According to BEEF-vdW, cubic RhSn2 [Fm-3m] (remark: doubtful: it includes the strain energy of another functional's geometry) has a formation energy of -0.35 eV per atom.